DFT results

[r2SCAN] Hf2Ga3C4 in P63/mmc, #194: calculated electronic band gap = 0.0 eV
[MS2] MoRu7 in P-6m2, #187: calculated electronic band gap = 0.0 eV